Computed values

GaCdAgTe3(110) surface (I-42d, #122) / r2SCAN+rVV10 / semilocal ionisation energy: 5.23 eV / semilocal electron affinity: 4.47 eV
Pb2IBrF2(110) surface (P4/nmm, #129) / r2SCAN+rVV10 / semilocal ionisation energy: 6.10 eV / semilocal electron affinity: 3.78 eV
diopside (CaMgSi2O6) (C2/c), (010) surface, atoms: as cut / r²SCAN / semilocal ionisation energy: 7.66 eV / semilocal electron affinity: 1.70 eV
AlCdAgTe3(010) surface (Cc, #9) / r2SCAN+rVV10 / semilocal ionisation energy: 5.21 eV / semilocal electron affinity: 3.79 eV